## Mn2VO4 (space group C2/m, monoclinic)
r2SCAN results
remark: not the ground state
lowest zone-centre optic mode frequency (negative when imaginary): 112.9 cm^-1